DFT results

Q: What does r²SCAN+rVV10 give for the reaction PH3(g) → PH2* + H* (dissociative adsorption; PH2 goes to the Ga atom and H to the Bi atom) at two bonded surface atoms (bare Ga and bare Bi) on clean GaAs(110) (1.35 nm² cell)?
A: The length of the new P-Ga bond in the product is 2.34 Å and the length of the new H-Bi bond in the product is 1.85 Å.

Q: What does r²SCAN+rVV10 give for the reaction PH2C(CH3)3(g) → PHC(CH3)3* + H* (dissociative adsorption; PHC(CH3)3 goes to the Ga atom and H to the P atom) at the two atoms of one dimer (bare Ga and bare P) on clean GaP(001)-2×4 with heterodimers (cell area 2.36 nm²)?
A: The length of the new P-Ga bond in the product is 2.34 Å and the length of the new H-P bond in the product is 1.42 Å.